First-principles data

Calculations on the magnesium lanthanum niobium oxide Mg2LaNbO6 (C2/m) with DFT-PBE yield an electron effective mass m* of 0.72 m0.
Calculations on the copper cobalt aluminum selenide CuCo4AlSe8 (F-43m) with DFT-PBE (remark: doubtful: the gap is so narrow that the bands may be inverted) yield an electron effective mass m* of 0.40 m0.
With PBE+D3(BJ), we obtain for Cd3ZnSe4 (P3m1) an electron effective mass m* of 0.07 m0.
Calculations on rock-salt silver monobromide with GFN1-xTB (tight binding) yield an electron effective mass m* of 0.60 m0. In the lab, it shows an electron mass of 0.288 m_e (rocksalt, polaron mass, cyclotron resonance).